DFT results

Formula & Symmetry & System & Method & net Bader charge on C in the ground state [e] & Defect-induced change in the Bader charge on carbon [e] \\
\hline
4H-SiC & No. 186 & C-on-Si antisite paired with substitutional F on the C site (C$_{\mathrm{Si}}$–F$_{\mathrm{C}}$), 4H polytype, charge -3, on the Si site with 4 C at 1.89 to 1.90 Å, atom: C with 1 F at 1.42 Å and 3 Si at 1.86 to 1.87 Å, 1.4 Å from the defect & r²SCAN & -1.50 & 1.23 \\